Compound & Symmetry & System & Functional & Remark & Result & observed \\
\hline
Cd2 S6 Se1 Zn5 & R3m & - & DFT-HSE06 & - & cell length a 3.939 Å; c-axis lattice parameter 68.42 Å & - \\
Cs2NbSBr5 & I4mm & neutral Cs vacancy, 36-atom cell, from the pure elements & DFT-HSE06 & doubtful: it includes the strain energy of another functional's geometry & defect formation energy 5.34 eV & - \\
Cd3 Se4 Sn1 & I-42m & (100)-oriented surface, 12.5 Å thick film & N12 & doubtful: it includes the strain energy of another functional's geometry & specific surface energy 0.44 J/m2 & - \\
Sc1 Zn6 Zr2 & P6/mmm & (10-10)-oriented surface, 6.4 Å thick film & DFT-HSE06 & doubtful: it includes the strain energy of another functional's geometry & specific surface energy 1.72 J/m2 & - \\
YScAuAg & F-43m & (110) surface, 9.8 Å film & DFT-r2SCAN & - & specific surface energy 1.09 J/m2 & - \\
Cu5 Pt6 & P1 & Co(Cu) (site 4 of 5), 1/15 substitution & DFT-r2SCAN & - & cell length a 4.677 Å; cell parameter along the b axis 5.994 Å; c-axis lattice parameter 6.014 Å; doped-site bond distance d_avg, averaged over the 12 nearest neighbours 2.677 Å; relative change in volume per atom 0.118 % & - \\
scheelite-type LuVO4 & - & - & DFT-HSE06 & - & hole eff. mass (directional harmonic avg.) 2.236 m₀ & - \\
Bi1 Br1 Se1 & P3m1 & atomically thin sheet, 2 layers thick & TPSS & - & CBM effective mass 0.26 m₀ & - \\
Y4SiSe3 & I4/mmm & (100) surface, 14.3 Å film & DFT-HSE06 & doubtful: it includes the strain energy of another functional's geometry & specific surface energy 0.64 J/m2 & - \\
ordered Ba1.5Ca0.5Mg & P4/mmm & (101)-oriented surface, 8.2 Å thick film & DFT (LDA) & - & WF 2.75 eV & - \\
C15 NbCr2 & Fd-3m & Ru(Cr), 1/16 substitution & DFT-r2SCAN & - & cell length a 6.930 Å; doped-site bond distance d_avg, averaged over the 6 nearest neighbours 2.507 Å; relative change in volume per atom 0.712 % & - \\
Fr2TaOCl5 & I4mm & - & SOGGA & - & CBM effective mass 1.80 m₀ & - \\
Ag1 Ba1 Ga3 Hg1 & P6_3/mmc & - & DFT-PBEsol & - & density of states N(E) averaged over approximately EF ± 0.4 eV 0.357 states/eV per atom; G_VRH 26.99 GPa; modulus of elasticity (Hill average) 70.10 GPa; largest normal-mode wavenumber at the simulation cell's Brillouin-zone center 195.6 cm⁻¹; Voigt-Reuss-Hill Poisson ratio ν_VRH 0.298; longitudinal sound velocity vl (polycrystalline) 3.369 km/s & - \\
SrCoGe2 & R-3m & - & DFT-HSE06 & - & calculated Eg 0.00 eV & - \\
Co1 Ni3 Pt4 & P1 & - & DFT-r2SCAN & - & magnetic moment per atom 0.76 μB/atom & - \\
Co2 V3 Zr1 & Fmm2 & - & r²SCAN-L & - & calculated Eg 0.00 eV & - \\
Fr3Cu3As2 & R-3m & Sn substituting for As, 1 in 8 & DFT-HSE06 & doubtful: it includes the strain energy of another functional's geometry & substitutional energy 1.82 eV & - \\
La3Y2GaSe4 & Cm & - & N12 & doubtful: it includes the strain energy of another functional's geometry & energy relative to the composition-weighted average of La5GaSe4 and Y5GaSe4 in their I4/m forms 16.49 meV atom⁻¹ & - \\
NbCuTe2 & P21/m & (010) surface, 7.5 Å film & SCAN+rVV10 & - & conduction band minimum below the vacuum level 4.25 eV & - \\
Ag7 Ba2 Mg1 & P-4m2 & - & SOGGA & - & density of states N(E) averaged over approximately EF ± 0.4 eV 0.413 states/eV per atom & - \\
S3 Sc2 & P-3m1 & atomically thin sheet, 3 layers thick & HSE06+D3 & - & calculated Eg 2.77 eV & bulk S3 Sc2 (Fddd): band gap 2.8 eV \\
Ga2 Mg1 Y2 & P4/mbm & neutral V(Mg), 30-atom supercell & SG4 & - & density of states N(E) averaged over approximately EF ± 0.4 eV 0.769 states/eV per atom & - \\
Ge2 La1 Ru2 Sr1 & P4mm & Zn(Ge) (site 1 of 2), 1/8 substitution & DFT-r2SCAN & - & substitutional energy 1.43 eV & - \\
Co7Pd4Ni5 & Pmm2 & Ir substituting for Co (site 5 of 7), 14.3% Ir & DFT-r2SCAN & - & density of states N(E) averaged over approximately EF ± 0.4 eV 1.017 states/eV per atom; spin polarization near the Fermi level -66.55 %; total spin moment ms of the cell 17.52 μ_B; maximum site-projected spin moment 2.120 μ_B & - \\